First-principles data

According to PET-OMAD-S (machine-learned potential), In5P2Bi2Sb in C2, monoclinic (biaxially strained by +0.75% in the (001) plane) has an energy difference ΔE with respect to the unstrained lattice of 0.689 meV/atom and a ⟨σ_∥⟩ (tension positive) of 0.490 GPa.
According to MEAM (force field), Ni8W in I4/mmm, tetragonal (-1.2% axial strain in the [100] direction) has an energy difference ΔE with respect to the unstrained lattice of 1.407 meV/atom and a σ_uniaxial (tensile > 0) of -3.405 GPa.
At the PET-OMat-S+D3(BJ) (machine-learned potential) level, LiRbSe in P4/nmm, tetragonal (+1.2% axial strain in the [100] direction) shows an energy difference ΔE with respect to the unstrained lattice of 0.421 meV/atom and a σ_uniaxial (tensile > 0) of 0.443 GPa.
According to MACE-MPA-0 (machine-learned potential), Sn3TiO8 in Immm, orthorhombic (biaxially strained by -2% in the (001) plane) has an energy difference ΔE with respect to the unstrained lattice of 14.92 meV/atom and a ⟨σ_∥⟩ (tension positive) of -10.40 GPa.
At the PET-OMat-S (machine-learned potential) level, FeCo in C2/m, monoclinic (biaxially strained by +3% in the (001) plane) shows an energy difference ΔE with respect to the unstrained lattice of -0.286 meV/atom and a ⟨σ_∥⟩ (tension positive) of 0.441 GPa.
At the PET-OMAD-S (machine-learned potential) level, GaAlIn2Se4 in P1, triclinic (biaxially strained by +1.6% in the (010) plane) shows an energy difference ΔE with respect to the unstrained lattice of 1.862 meV/atom and a ⟨σ_∥⟩ (tension positive) of 0.722 GPa.
According to GFN1-xTB (tight binding), In7P3As3Sb in Imm2 (+3.38% shear strain between [100] and [001]) has an energy difference ΔE with respect to the unstrained lattice of -2.082 meV/atom and a stress in shear of 0.636 GPa.
At the r2SCAN+D3(BJ) level, Ti2TaSe4Te2 in P3m1, trigonal (+2% equibiaxial strain in (0001), other strain components zero) shows an energy difference ΔE with respect to the unstrained lattice of 8.980 meV/atom and a ⟨σ_∥⟩ (tension positive) of 2.942 GPa.
At the rVV10 level, C14H14N4O4 in P-1, triclinic (biaxially strained by +3% in the (001) plane) shows an energy difference ΔE with respect to the unstrained lattice of 0.705 meV/atom and a ⟨σ_∥⟩ (tension positive) of 0.432 GPa.
According to GAM, tungstia in P4/nmm, tetragonal (+1.5% shear, axes [001] and [100]) has an energy difference ΔE with respect to the unstrained lattice of 0.386 meV/atom and a stress in shear of 0.621 GPa.
At the PET-MAD-S 1.6 (machine-learned potential) level, wurtzite zinc monoselenide (+3% axial strain in the [11-20] direction) shows an energy difference ΔE with respect to the unstrained lattice of 4.741 meV/atom and a σ_uniaxial (tensile > 0) of 2.252 GPa.
According to PET-OMat-S (machine-learned potential), MgIrRhAl in F-43m (+3% biaxial strain in the (001) plane) has an energy difference ΔE with respect to the unstrained lattice of 23.82 meV/atom and a ⟨σ_∥⟩ (tension positive) of 8.793 GPa.
At the SevenNet-0 (machine-learned potential) level, In3NiMn2 in P4/mmm, tetragonal (biaxially strained by +2% in the (110) plane) shows an energy difference ΔE with respect to the unstrained lattice of 4.114 meV/atom and a ⟨σ_∥⟩ (tension positive) of 1.842 GPa.
According to r2SCAN+D3(BJ), PdPt5S12 in C2/m, monoclinic (-0.8% axial strain in the [100] direction) has an energy difference ΔE with respect to the unstrained lattice of 0.604 meV/atom and a σ_uniaxial (tensile > 0) of -1.227 GPa.
At the HISS+SOC level, TaP in I41md (-0.8% uniaxial strain along [110]) shows an energy difference ΔE with respect to the unstrained lattice of 1.448 meV/atom and a σ_uniaxial (tensile > 0) of -3.773 GPa.
At the PBEsol level, PdCo5 in P4/mmm, tetragonal (+3% equibiaxial strain in (110), other strain components zero) (remark: doubtful) shows an energy difference ΔE with respect to the unstrained lattice of 28.05 meV/atom.